a collision-limit estimate on CCSD(T)//PBE0-D3(BJ) gives the gas-phase reaction AlEtCl2 → AlEtCl + Cl (remark: not checked against measurements) a log10 of an upper bound on the high-pressure rate constant in s⁻¹ (200 °C) of -37.0, a log10 of an upper bound on the high-pressure rate constant in s⁻¹ (300 °C) of -27.5 and a log10 of an upper bound on the high-pressure rate constant in s⁻¹ (400 °C) of -20.9.
a collision-limit estimate on CCSD(T)//PBE0-D3(BJ) gives the gas-phase reaction P(nPr)3 → P(nPr)2 + nPr (remark: not checked against measurements) a log10 of an upper bound on the high-pressure rate constant in s⁻¹ (200 °C) of -12.1, a log10 of an upper bound on the high-pressure rate constant in s⁻¹ (300 °C) of -6.4 and a log10 of an upper bound on the high-pressure rate constant in s⁻¹ (400 °C) of -2.3.
a collision-limit estimate on ωB97M-V//PBE0-D3(BJ) gives the gas-phase reaction HfPh(OMe)3 → Hf(OMe)3 + Ph (remark: not checked against measurements) a log10 of an upper bound on the high-pressure rate constant in s⁻¹ (200 °C) of -20.3, a log10 of an upper bound on the high-pressure rate constant in s⁻¹ (300 °C) of -13.2 and a log10 of an upper bound on the high-pressure rate constant in s⁻¹ (400 °C) of -8.2.
a collision-limit estimate on r2SCAN-D4//PBE0-D3(BJ) predicts that the gas-phase reaction Mg(acac)2(NHMe2) → Mg(acac)2 + HNMe2 (acac: acetylacetonato) (remark: not checked against measurements) has a log10 of an upper bound on the high-pressure rate constant in s⁻¹ (200 °C) of 10.4, a log10 of an upper bound on the high-pressure rate constant in s⁻¹ (300 °C) of 11.7 and a log10 of an upper bound on the high-pressure rate constant in s⁻¹ (400 °C) of 12.7.
a collision-limit estimate on CCSD(T)//PBE0-D3(BJ) predicts that the gas-phase reaction TiMe4 → TiMe3 + Me (remark: not checked against measurements) has a log10 of an upper bound on the high-pressure rate constant in s⁻¹ (200 °C) of -10.9, a log10 of an upper bound on the high-pressure rate constant in s⁻¹ (300 °C) of -5.8 and a log10 of an upper bound on the high-pressure rate constant in s⁻¹ (400 °C) of -2.2.
a collision-limit estimate on CCSD(T)//PBE0-D3(BJ) predicts that the gas-phase reaction ZnHEt → ZnEt + H (remark: not checked against measurements) has a log10 of an upper bound on the high-pressure rate constant in s⁻¹ (200 °C) of -20.2, a log10 of an upper bound on the high-pressure rate constant in s⁻¹ (300 °C) of -13.8 and a log10 of an upper bound on the high-pressure rate constant in s⁻¹ (400 °C) of -9.2.
a collision-limit estimate on ωB97M(2)//PBE0-D3(BJ) predicts that the gas-phase reaction Nb(vinyl)F4 → NbF4 + vinyl (remark: not checked against measurements) has a log10 of an upper bound on the high-pressure rate constant in s⁻¹ (200 °C) of -10.7, a log10 of an upper bound on the high-pressure rate constant in s⁻¹ (300 °C) of -5.4 and a log10 of an upper bound on the high-pressure rate constant in s⁻¹ (400 °C) of -1.8.
a collision-limit estimate on CCSD(T)//PBE0-D3(BJ) predicts that the gas-phase reaction Se(vinyl)Cl → SeCl + vinyl (remark: not checked against measurements) has a log10 of an upper bound on the high-pressure rate constant in s⁻¹ (200 °C) of -14.7, a log10 of an upper bound on the high-pressure rate constant in s⁻¹ (300 °C) of -9.0 and a log10 of an upper bound on the high-pressure rate constant in s⁻¹ (400 °C) of -5.0.
a collision-limit estimate on ωB97M(2)//PBE0-D3(BJ) predicts that the gas-phase reaction AuMe(OH2) → AuMe + H2O (remark: not checked against measurements) has a log10 of an upper bound on the high-pressure rate constant in s⁻¹ (200 °C) of 8.1, a log10 of an upper bound on the high-pressure rate constant in s⁻¹ (300 °C) of 9.4 and a log10 of an upper bound on the high-pressure rate constant in s⁻¹ (400 °C) of 10.4.
a collision-limit estimate on r2SCAN-D4//PBE0-D3(BJ) gives the gas-phase reaction Sc(MeCp)3 → Sc(MeCp)2 + MeCp (remark: not checked against measurements) a log10 of an upper bound on the high-pressure rate constant in s⁻¹ (200 °C) of -9.7, a log10 of an upper bound on the high-pressure rate constant in s⁻¹ (300 °C) of -4.3 and a log10 of an upper bound on the high-pressure rate constant in s⁻¹ (400 °C) of -0.5.
a collision-limit estimate on PBE0-D3(BJ) gives the gas-phase reaction Zr(CH2Ph)Cl3 → ZrCl3 + CH2Ph (remark: not checked against measurements) a log10 of an upper bound on the high-pressure rate constant in s⁻¹ (200 °C) of -9.1, a log10 of an upper bound on the high-pressure rate constant in s⁻¹ (300 °C) of -4.1 and a log10 of an upper bound on the high-pressure rate constant in s⁻¹ (400 °C) of -0.7.
a collision-limit estimate on r2SCAN-D4//PBE0-D3(BJ) gives the gas-phase reaction CuCp → Cu + Cp (remark: not checked against measurements) a log10 of an upper bound on the high-pressure rate constant in s⁻¹ (200 °C) of -6.7, a log10 of an upper bound on the high-pressure rate constant in s⁻¹ (300 °C) of -2.5 and a log10 of an upper bound on the high-pressure rate constant in s⁻¹ (400 °C) of 0.4.
a collision-limit estimate on CCSD(T)//PBE0-D3(BJ) gives the gas-phase reaction NbF4Br → NbF4 + Br (remark: not checked against measurements) a log10 of an upper bound on the high-pressure rate constant in s⁻¹ (200 °C) of -14.3, a log10 of an upper bound on the high-pressure rate constant in s⁻¹ (300 °C) of -8.9 and a log10 of an upper bound on the high-pressure rate constant in s⁻¹ (400 °C) of -5.0.
a collision-limit estimate on CCSD(T)//PBE0-D3(BJ) gives the gas-phase reaction BCl2(NHMe) → BCl2 + NHMe (remark: not checked against measurements) a log10 of an upper bound on the high-pressure rate constant in s⁻¹ (200 °C) of -40.7, a log10 of an upper bound on the high-pressure rate constant in s⁻¹ (300 °C) of -30.2 and a log10 of an upper bound on the high-pressure rate constant in s⁻¹ (400 °C) of -22.9.
a collision-limit estimate on r2SCAN-D4//PBE0-D3(BJ) predicts that the gas-phase reaction SnPhCl3 → SnCl3 + Ph (remark: not checked against measurements) has a log10 of an upper bound on the high-pressure rate constant in s⁻¹ (200 °C) of -12.4, a log10 of an upper bound on the high-pressure rate constant in s⁻¹ (300 °C) of -6.8 and a log10 of an upper bound on the high-pressure rate constant in s⁻¹ (400 °C) of -3.0.
a collision-limit estimate on r2SCAN-D4//PBE0-D3(BJ) gives the gas-phase reaction MoCpEt(CO)3 → MoEt(CO)3 + Cp (remark: not checked against measurements) a log10 of an upper bound on the high-pressure rate constant in s⁻¹ (200 °C) of -17.3, a log10 of an upper bound on the high-pressure rate constant in s⁻¹ (300 °C) of -10.6 and a log10 of an upper bound on the high-pressure rate constant in s⁻¹ (400 °C) of -5.9.
a collision-limit estimate on PBE0-D3(BJ) gives the gas-phase reaction Zr(NMe2)3(Me-amd) → Zr(NMe2)2(Me-amd) + NMe2 (Me-amd: N,N'-dimethylacetamidinato) (remark: not checked against measurements) a log10 of an upper bound on the high-pressure rate constant in s⁻¹ (200 °C) of -16.9, a log10 of an upper bound on the high-pressure rate constant in s⁻¹ (300 °C) of -10.4 and a log10 of an upper bound on the high-pressure rate constant in s⁻¹ (400 °C) of -5.9.
a collision-limit estimate on ωB97M(2)//PBE0-D3(BJ) predicts that the gas-phase reaction Ga(thd) → Ga + thd (thd: 2,2,6,6-tetramethyl-3,5-heptanedionato) (remark: not checked against measurements) has a log10 of an upper bound on the high-pressure rate constant in s⁻¹ (200 °C) of -29.9, a log10 of an upper bound on the high-pressure rate constant in s⁻¹ (300 °C) of -21.5 and a log10 of an upper bound on the high-pressure rate constant in s⁻¹ (400 °C) of -15.6.
a collision-limit estimate on PBE0-D3(BJ) predicts that the gas-phase reaction ZrCl2(OiPr)2 → ZrCl2(OiPr) + OiPr (remark: not checked against measurements) has a log10 of an upper bound on the high-pressure rate constant in s⁻¹ (200 °C) of -32.1, a log10 of an upper bound on the high-pressure rate constant in s⁻¹ (300 °C) of -23.0 and a log10 of an upper bound on the high-pressure rate constant in s⁻¹ (400 °C) of -16.5.
a collision-limit estimate on ωB97M(2)//PBE0-D3(BJ) predicts that the gas-phase reaction WOCl4(OH2) → WOCl4 + H2O (remark: not checked against measurements) has a log10 of an upper bound on the high-pressure rate constant in s⁻¹ (200 °C) of 9.8, a log10 of an upper bound on the high-pressure rate constant in s⁻¹ (300 °C) of 10.9 and a log10 of an upper bound on the high-pressure rate constant in s⁻¹ (400 °C) of 11.7.
a collision-limit estimate on PBE0-D3(BJ) gives the gas-phase reaction [AlMe2(NEtMe)]2 → 2 AlMe2(NEtMe) (remark: not checked against measurements) a log10 of an upper bound on the high-pressure rate constant in s⁻¹ (200 °C) of -3.6, a log10 of an upper bound on the high-pressure rate constant in s⁻¹ (300 °C) of 0.7 and a log10 of an upper bound on the high-pressure rate constant in s⁻¹ (400 °C) of 3.6.
a collision-limit estimate on PBE0-D3(BJ) gives the gas-phase reaction GaEt3(OH2) → GaEt3 + H2O (remark: not checked against measurements; at the collision or kT/h limit) a log10 of an upper bound on the high-pressure rate constant in s⁻¹ (300 °C) of 13.1.
a collision-limit estimate on ωB97M-V//PBE0-D3(BJ) gives the gas-phase reaction TaCl3(NMe2)2 → TaCl2(NMe2)2 + Cl (remark: not checked against measurements) a log10 of an upper bound on the high-pressure rate constant in s⁻¹ (200 °C) of -24.0, a log10 of an upper bound on the high-pressure rate constant in s⁻¹ (300 °C) of -16.9 and a log10 of an upper bound on the high-pressure rate constant in s⁻¹ (400 °C) of -12.0.
a collision-limit estimate on PBE0-D3(BJ) gives the gas-phase reaction GaMe2F → GaMeF + Me (remark: not checked against measurements) a log10 of an upper bound on the high-pressure rate constant in s⁻¹ (200 °C) of -15.5, a log10 of an upper bound on the high-pressure rate constant in s⁻¹ (300 °C) of -9.6 and a log10 of an upper bound on the high-pressure rate constant in s⁻¹ (400 °C) of -5.5.